Computed values

Formula & System & Method & Remark & Result \\
\hline
Si$_{0.75}$Ge$_{0.25}$(001)/SiO$_2$ interface with Si$_{0.75}$Ge$_{0.25}$ pseudomorphically strained to Si & Si dangling bond (backed by two Si and one Ge, a centre of the Pb family) near the interface, 0.9 Å into the Si0.75Ge0.25 from interface 1, total charge 0, reaction: Si-F + H2O → Si-OH + HF & RPBE & one path at one site in one model; the reactants have a lower arrangement; not checked against measurements & initial-state energy relative to the isolated neutral passivated site and gas-phase H$_2$O 0.68 eV \\
interfacial Si dangling bond (O₂Si back-bonds) at the Si(111)/SiO$_2$ interface & 1.4 Å into the amorphous SiO2 from interface 1, total charge 0, reaction: Si-H + H2O → Si-OH + H2 & RPBE & one path at one site in one model; not checked against measurements & initial-state energy relative to the isolated neutral passivated site and gas-phase H$_2$O 0.43 eV; transition-state energy relative to the isolated neutral passivated site and gas-phase H$_2$O 2.01 eV; relative energy of the final state (zero = neutral passivated site alone + H$_2$O gas) 0.06 eV \\